Computed values

cubic RuSi [Pm-3m, No. 221], [001] shear on (110) at fixed hydrostatic p = 4 GPa, other σij relaxed, σ and ε taken with respect to the unsheared state at p
functional: DFT-r2SCAN
remark: past the first instability in r2SCAN
enthalpy per atom relative to the unsheared state at a shear strain of 35%: 344.0 meV atom⁻¹